Computed values

We ran G0W0@HSE06 with spin-orbit coupling on chalcopyrite GeSb2Zn (start: HSE06) and found that its margin of the class by G0W0 is 0.44 eV and its inversion energy by G0W0 (negative if inverted) is 0.44 eV.